compound; symmetry; case; method; remark; energy of formation [eV]
rhombohedral SrY4Se5; R-3m; neutral selenium vacancy (VSe) (site 1 of 3), 30-atom cell, μ_i = μ_i(pure element); PET-MAD-S 1.6 (machine-learned potential); -; 3.91
monoclinic ordered In2.5Ga0.5N2As; Cm; neutral indium vacancy (VIn) (site 2 of 5), 24-atom cell, μ_i = μ_i(pure element); r2SCAN meta-GGA; -; 4.30
tetragonal PdNi2S4; I41/amd; neutral sulfur vacancy (VS), 28-atom cell, μ_i = μ_i(pure element); N12; doubtful: it includes the strain energy of another functional's geometry; 0.79
monoclinic MgScNb2N4; P2/m; neutral antisite scandium on the magnesium sublattice (ScMg), 32-atom cell, μ_i = μ_i(pure element); r2SCAN meta-GGA; -; -2.22
orthorhombic ordered In0.6Ga0.2Al0.2Sb; Imm2; neutral antimony vacancy (VSb) (site 4 of 5), 30-atom cell, μ_i = μ_i(pure element); HSE06 hybrid DFT; doubtful: it includes the strain energy of another functional's geometry; 2.96
tetragonal Mg2Rh2Al; P4/mbm; neutral antisite rhodium on the aluminum sublattice (RhAl), 40-atom cell, μ_i = μ_i(pure element); DFT (PBEsol); -; 2.41
Ta2Pt9Ag; P4/mmm; neutral Pt vacancy (site 1 of 4), 24-atom cell, from the pure elements; HSE06 hybrid DFT; doubtful: it includes the strain energy of another functional's geometry; 1.60
TiNb2Ru4Al; R-3m; neutral C interstitial, 32-atom cell, from the pure elements; HSE06 hybrid DFT; doubtful: it includes the strain energy of another functional's geometry; 0.19
tetragonal Sc4ZrN4; I4/m; neutral scandium vacancy (VSc), 36-atom cell, μ_i = μ_i(pure element); DFT (PBEsol); -; 4.72
trigonal InGa5Sb6; P3m1; neutral gallium vacancy (VGa) (site 5 of 5), 36-atom cell, μ_i = μ_i(pure element); DFT-LDA; doubtful: it includes the strain energy of another functional's geometry; 2.24
ZrFe6Ge6; P6/mmm; neutral Fe vacancy, 39-atom cell, from the pure elements; DFT (PBEsol); not the ground state; 0.75
AgZnIn; P3m1; neutral Ag vacancy, 27-atom cell, from the pure elements; SevenNet-l3i5 (machine-learned potential); -; 0.36
tetragonal BaAu2O2; I41/amd; neutral hydrogen interstitial defect (H_i), 30-atom cell, μ_i = μ_i(pure element); SevenNet-l3i5 (machine-learned potential); -; 0.09
In5Bi2Te; Fmm2; neutral Te vacancy, 32-atom cell, from the pure elements; MS0; doubtful: it includes the strain energy of another functional's geometry; 1.49
orthorhombic In4Ga3Sb7; Imm2; neutral antimony vacancy (VSb) (site 7 of 7), 28-atom cell, μ_i = μ_i(pure element); r2SCAN+D4; doubtful: it includes the strain energy of another functional's geometry; 2.67
trigonal ordered InP0.5As0.375Sb0.125; P3m1; neutral phosphorus vacancy (VP) (site 3 of 4), 48-atom cell, μ_i = μ_i(pure element); r2SCAN meta-GGA; -; 2.74
tetragonal Pd9Al2Bi; P4/mmm; neutral aluminum vacancy (VAl), 48-atom cell, μ_i = μ_i(pure element); r2SCAN+D3(BJ)-ATM+SOC; doubtful: it includes the strain energy of another functional's geometry; 3.70
monoclinic GaAl2P2As; Cm; neutral arsenic vacancy (VAs), 36-atom cell, μ_i = μ_i(pure element); r2SCAN meta-GGA; -; 4.33
orthorhombic ordered Mg2.5Zn0.5Ag; Pbam; neutral silver vacancy (VAg), 32-atom cell, μ_i = μ_i(pure element); r2SCAN+rVV10; -; 0.79
tetragonal Zn3Al2Sn3N8; P-4; neutral aluminum vacancy (VAl) (site 2 of 2), 32-atom cell, μ_i = μ_i(pure element); PET-OMat-S+D3(BJ) (machine-learned potential); doubtful: the cell, or its vacuum, may be too small for this result; 8.20
orthorhombic Pd5Cu2Sb; Fmmm; neutral palladium vacancy (VPd) (site 1 of 3), 32-atom cell, μ_i = μ_i(pure element); r2SCAN meta-GGA; -; 0.80
cubic Ti3TaN; Pm-3m; neutral tantalum vacancy (VTa), 40-atom cell, μ_i = μ_i(pure element); optB86b-vdW; doubtful: it includes the strain energy of another functional's geometry; 2.14
tetragonal Ti12AgIn3; P4/mmm; neutral antisite silver on the indium sublattice (AgIn) (site 2 of 2), 32-atom cell, μ_i = μ_i(pure element); PET-OMAD-S (machine-learned potential); -; 0.96
trigonal HfZrTaS6; P312; neutral tantalum self-interstitial (Ta_i), 27-atom cell, μ_i = μ_i(pure element); r2SCAN+rVV10; doubtful: it includes the strain energy of another functional's geometry; -0.39
triclinic YAu3Ga2; P-1; neutral gallium vacancy (VGa) (next to 5 Au), 24-atom cell, μ_i = μ_i(pure element); DFT (PBEsol); -; 1.31
orthorhombic TlCuZrSe3; Cmcm; neutral zirconium self-interstitial (Zr_i), 36-atom cell, μ_i = μ_i(pure element); DFT-LDA; doubtful: it includes the strain energy of another functional's geometry; 0.35
La3Y5S8; R-3m; neutral Y vacancy (site 2 of 3), 32-atom cell, from the pure elements; DFT (PBEsol); -; 1.75
trigonal Zr2TiMo3N6; P312; neutral zirconium vacancy (VZr) (site 2 of 2), 36-atom cell, μ_i = μ_i(pure element); r2SCAN meta-GGA; -; 2.92
tetragonal LiZn2GaSe4; I-42m; neutral antisite gallium on the lithium sublattice (GaLi), 40-atom cell, μ_i = μ_i(pure element); PET-OMat-S (machine-learned potential); -; 2.79
orthorhombic ordered Ga0.75Al0.25As0.875Sb0.125; Pmm2; neutral aluminum vacancy (VAl), 32-atom cell, μ_i = μ_i(pure element); DFT-LDA; doubtful: it includes the strain energy of another functional's geometry; 3.90
monoclinic NbTeBr3; P2/c; neutral bromine vacancy (VBr) (site 1 of 3), 40-atom cell, μ_i = μ_i(pure element); BEEF-vdW; doubtful: it includes the strain energy of another functional's geometry; 2.27
monoclinic ordered Sc0.125Ga0.125Al0.75N; Pm; neutral aluminum vacancy (VAl) (site 5 of 6), 32-atom cell, μ_i = μ_i(pure element); r2SCAN meta-GGA; -; 9.31